an Ga3≡N• dangling bond near the Al2O3/GaN(0001) interface (1.1 Å into the GaN from interface 2, the N face, (000-1), of GaN against Al2O3, total charge +1, reaction: among the atoms of N-H + H on an anion, a step that breaks N-H, Al-O, Al-O, Al-O and O-H and forms N-H, Al-O, O-Al, Al-O and O-H) was studied in r2SCAN (remark: one path at one site in one model; not checked against measurements), where its energy of the initial configuration referenced to the lone neutral dangling bond, a free H<sub>2</sub> molecule and a hole at the GaN VBM equals -2.70 eV and its product-state energy referenced to the neutral dangling bond alone, gaseous H<sub>2</sub> and a hole at the valence band edge of GaN equals -2.98 eV. Within PBE0-D3(BJ), gaseous SiH3(OSiH3) is found to have a R(Si-H), central atom-ligand of 1.485 angstrom, a R(Si-O), central atom-ligand of 1.635 angstrom, an IAO partial charge of the central Si atom of 0.92 e and a Bader partial charge on the Si centre of 2.88 e. Within HSE06 on r2SCAN geometries, B_Si at the perfect screw dislocation in Si (Fd-3m) (Burgers vector 1/2⟨110⟩, line along ⟨110⟩, core structure: glide set, reconstructed with a double period, one defect per 15.4 Å of line) (remark: not checked against measurements) is found to have a most stable charge state at the dislocation core with the Fermi level at mid-gap of -1 e and a thermodynamically stable defect charge state in bulk, midgap Fermi level of -1 e. the reaction Ru(cymene)(chd)* → Ru(cyclo[CH2CHCHCHCHCH])(cymene)* + H* on Ru(0001) precovered with 5.7 NH per nm² (1.59 nm² cell, chd: 1,3-cyclohexadiene, cymene: p-cymene) was studied in harmonic transition-state theory on RPBE//rev-vdW-DF2 (remark: may be too fast, as any rise to the separated fragments isn't counted; the reactant is unbound in this method, so this means little), where its log10 k<sub>f</sub>(200 °C) in s⁻¹ equals -0.9, its log10 k<sub>f</sub>(300 °C) in s⁻¹ equals 1.3 and its log10 k<sub>f</sub>(400 °C) in s⁻¹ equals 2.9. Within RPBE//r2SCAN+rVV10, the reaction O-H* + Si2H6 → O-SiH2(SiH3)* + H2 (first ligand exchange) on OH-terminated amorphous SiO<sub>2</sub> (4.1 OH nm⁻²) (cell area 1.45 nm²) (remark: r2SCAN+rVV10 missed its lab check on barriers; one patch of a glass that a learned potential made) is found to have a barrier height ΔE‡ referenced to the adsorbed reactant state of 1.83 eV, a transition-state energy relative to the separated reactants of 2.01 eV, a reverse barrier from the adsorbed products of 2.25 eV and a maximum rise in energy from any state to a later one on the full reaction and desorption profile of 2.01 eV. Within r2SCAN, layered hexagonal (held flat) Al0.75Sc0.25N with Lu on 12.5% of the cation sites (stress-free, one quasi-random Al30Sc12Lu6N48 cell) (remark: not checked against measurements) is found to have a total energy relative to the wurtzite structure of 105.7 meV per formula unit. Within r2SCAN+rVV10//rev-vdW-DF2, CH<sub>4</sub> adsorbed on Ir(111) with a precoverage of 7.8 CH nm⁻² (supercell area of 1.03 nm²) (remark: the same calculation in rev-vdW-DF2 missed its lab check on clean surfaces) is found to have an adsorption energy ΔE<sub>ads</sub> (exothermic negative) of -0.19 eV and a coverage-induced change in adsorption energy from the clean surface (positive if weaker) of -0.01 eV. Within LDA on r2SCAN+rVV10 geometries, Al in place of Zr paired with a vacancy of O at the 180° domain wall on (010) in polar orthorhombic (Pca21) ZrO2 (with the tetragonal pattern reversed and the polar layers in register, which is locally Pbca, charge +1, defect at (0, 0, 0) and (0.25, -0.25, -0.25) of the non-polar parent's cell, 3-fold O site, one defect per 54 Å² of wall) (remark: not checked against measurements; the defect partly reverses its neighbours; uncorrected for its images' field, which can attract the wall) is found to have a binding energy between defect and domain wall, E<sub>b</sub> > 0 for attraction of -0.006 eV and an unsigned energy difference of the defect between the two domains of 0.469 eV. A Ga atom (bonded to 4 O at 1.79 to 1.96 Å) in InGaZnO<sub>4</sub> (amorphous) (no defects, quench #4) was studied in r2SCAN (remark: such values missed their lab check; a learned potential made the glass), where its C_Q(⁷¹Ga) equals 26.3 MHz and its quadrupolar asymmetry parameter η<sub>Q</sub> equals 0.52. An O atom (bonded to 1 In, 1 Ga and 2 Zn; 3.14 Å from the defect) at an O vacancy holding one H (charge -1; as H on metal; the missing O was bonded to 1 In, 2 Ga and 1 Zn; nearest metals Zn at 1.8 Å, In at 2.2 Å, Ga at 2.4 Å, Ga at 3.1 Å and Zn at 3.4 Å) in amorphous In-Ga-Zn oxide (In:Ga:Zn = 1:2:1) was studied in LAK on r2SCAN geometries (remark: such values missed their lab check; a learned potential made the glass; it may ionize in a larger cell; metals trap two of the electrons, and in HSE06 such forms are almost never as stable as charge +1), where its ¹⁷O quadrupole coupling constant (C_Q) equals 2.22 MHz. The reaction Ru(chd)(CO)3 → RuC9H8O3* (in which its C bonds to the surface's O; Ru(chd)(CO)3 = tricarbonyl(1,3-cyclohexadiene)ruthenium) on hydroxylated m-ZrO<sub>2</sub>(-111) slab carrying 4.5 bridging OH per nm² (1.33 nm² supercell, gas pressure 10 Pa) was studied in transition-state theory on HSE06-D3(BJ)//r2SCAN+rVV10 (remark: r2SCAN+rVV10 missed its lab check on sticking probabilities; the product can fall back, so it assumes a further step that takes 1 s; with estimated vibrations), where its log10 of the net rate per site in s⁻¹ at 150 °C, ignoring competing reactions equals -8.0, its log10 of the net rate per site in s⁻¹ at 250 °C, ignoring competing reactions equals -9.6, its log10 of the net rate per site in s⁻¹ at 350 °C, ignoring competing reactions equals -10.7 and its log10 of the net rate per site in s⁻¹ at 450 °C, ignoring competing reactions equals -11.4. gaseous RuOCl⁻ (quintet, anion of: chlorooxoruthenium) was studied in B2GP-PLYP-D3(BJ)//ωB97X-D3(BJ) (remark: the singlet is spin-contaminated, so the true gap may differ much), where its ΔE(quintet → singlet) excluding zero-point energy equals 0.40 eV.